Simulation summary

Task: estimate the r2SCAN result for ordered In0.5Ga0.5S0.75Se0.25 (space group Cm, No. 8) ((100) biaxial strain, ε∥ = +3%, ε⊥ = 0).
Answer: computed band gap 0.89 eV

Task: estimate the LDA result for K2HgPbO4 (space group P2/m, No. 10).
Answer: computed band gap 0.15 eV

Task: estimate the revTPSS result for PbHg3Te4 (space group P-43m) (remark: doubtful: the gap is so narrow that the bands may be crossed or inverted).
Answer: computed band gap 0.08 eV

Task: estimate the DSH result for KRbS (space group P4_2/mmc, No. 131).
Answer: computed band gap 4.30 eV

Task: estimate the HSE06 result for W2Al (space group I4/mcm, No. 140).
Answer: computed band gap 0.00 eV

Task: estimate the HSE06 result for Rh7Al (space group Fm-3m, No. 225).
Answer: computed band gap 0.00 eV

Task: estimate the PBEsol result for NiAs-type TiS (-3.6% strain along [1-100], no Poisson relaxation).
Answer: computed band gap 0.00 eV

Q: What does HSEsol give for rutile HfO2 ((001) biaxial strain, ε∥ = +2%, ε⊥ = 0)?
A: The computed band gap is 5.34 eV.
Measurements on unstrained HfO2 (phase not stated) find a band gap of 5.65 eV (indirect).

Q: What does DSH give for ordered Mg1.5Zn0.5GeO4 (space group P-3m1, No. 164) (in the unit cell of Mg3ZnSi2O8)?
A: The computed band gap is 7.05 eV.

Task: estimate the rMS-RPBEl result for In4AsSb3 (space group Pmm2).
Answer: computed band gap 0.00 eV

Q: What does HSE06 give for CoNi3Ga4Ge4 (space group I-42m)?
A: The computed band gap is 0.00 eV.

Q: What does PBE0 give for ordered CaSi0.5Ge0.5O3 (space group Pmc2_1, No. 26)?
A: The computed band gap is 6.51 eV.

Q: What does DD-RSH-CAM give for N4S5 (space group P2_1, No. 4)?
A: The computed band gap is 2.28 eV.

Q: What does HSE06+D3(BJ) give for LaFCl2 (space group R3m, No. 160)?
A: The computed band gap is 5.81 eV.

Task: estimate the PBEsol result for Sn5HgSe6 (space group C2/m).
Answer: computed band gap 0.00 eV

Task: estimate the HSE06 result for Sn3MnO (space group Pm-3m).
Answer: computed band gap 0.00 eV

Q: What does r2SCAN0 give for CdAl4As4S (space group R3m, No. 160) ((10-10)-plane biaxial strain: +0.5%)?
A: The computed band gap is 3.05 eV.

Q: What does LDA give for BeOsGe (space group I4mm, No. 107)?
A: The computed band gap is 0.34 eV.

Task: estimate the HSE06 result for YLaInSn (space group F-43m) (on the lattice of CaLaInSn).
Answer: computed band gap 0.00 eV

Q: What does HSE06 give for CdGeP2 (space group I-42d, No. 122) (in the unit cell of CdGeAs2)?
A: The computed band gap is 0.86 eV.
As measured, unstrained CdGeP2 (I-42d) has a band gap of 1.8 eV (0 K).

Task: estimate the PBEsol result for LaAu5Zn (space group I-4m2, No. 119).
Answer: computed band gap 0.00 eV

Q: What does r2SCAN give for Rb2HgSe (space group Fm-3m, No. 225) (in the unit cell of Cs2HgSe)?
A: The computed band gap is 2.16 eV.

Task: estimate the HISS result for Mg2Sc2Co (space group I4/mmm, No. 139).
Answer: computed band gap 0.00 eV

Q: What does r2SCAN give for Li5H4F (space group C2/m, No. 12)?
A: The computed band gap is 4.75 eV.

Task: estimate the r2SCAN result for ordered CuSn0.5Si0.5S2 (space group I-42m, No. 121).
Answer: computed band gap 0.56 eV

Q: What does r2SCAN0 give for Zn2SiO4 (space group I-42m, No. 121)?
A: The computed band gap is 5.71 eV.
Experimentally, Zn2SiO4 (willemite, R-3) has a band gap of 5.4 eV.

Task: estimate the GW (G0W0@r2SCAN) result for Mg3Zn2Se5 (space group C2/m).
Answer: computed band gap 1.44 eV

Q: What does r2SCANh give for CaSiPAs (space group I2_12_12_1, No. 24)?
A: The computed band gap is 1.94 eV.

Q: What does HSE06 give for TaMoCo6 (space group P4/mmm, No. 123)?
A: The computed band gap is 0.00 eV.

Q: What does HISS give for Zr2CoSi2 (space group C2/m, No. 12)?
A: The computed band gap is 0.00 eV.

Q: What does DSH give for K2AcSbSe4 (space group P2/m, No. 10)?
A: The computed band gap is 2.17 eV.

Task: estimate the evGW0@r2SCAN result for Ag2MgSnS3Se (space group Cm, No. 8).
Answer: computed band gap 1.64 eV